Simulation summary

tetragonal (P42/nmc) HfO2, clamped to the polar phase's (101) plane at 0% biaxial strain, in its own lowest orientation | LDA (remark: the same calculation in r2SCAN+rVV10 missed its lab check) | energy referenced to the polar Pca21 film 70.1 meV per formula unit